Task: estimate the rVV10 result for monoclinic Mo2S5SeSn (No. 8) (-3% equibiaxial strain in (001)).
Answer: volume per atom 20.5 Å³/atom

Q: What does DFT (PBEsol) give for BaCaGe4O10 (P1)?
A: The volume per atom is 12.0 Å³/atom.